{"compound": "L12 AgPt3", "space_group": "Pm-3m", "system": "-4.5% [001] uniaxial strain", "method": "rSCAN", "density of states within about 0.2 eV of the Fermi energy [states/eV per atom]": 0.849, "average Fermi velocity [10⁵ m/s]": 4.385}
{"compound": "YAl3", "space_group": "Pm-3m", "system": "on the lattice of YPt3", "method": "DFT-PBEsol", "density of states within about 0.2 eV of the Fermi energy [states/eV per atom]": 0.255, "average Fermi velocity [10⁵ m/s]": 9.146}
{"compound": "orthorhombic Co2NiSi3Ti3", "space_group": "Amm2", "system": "+0.75% equibiaxial strain in (001)", "method": "DFT-r2SCAN", "density of states within about 0.2 eV of the Fermi energy [states/eV per atom]": 0.659}
{"compound": "rock-salt CNb", "system": "-0.8% equibiaxial strain in (001)", "method": "DFT-PBEsol", "density of states within about 0.2 eV of the Fermi energy [states/eV per atom]": 0.354, "average Fermi velocity [10⁵ m/s]": 8.284, "E_strain [meV/atom]": 3.921, "mean biaxial stress (tension positive) [GPa]": -6.701}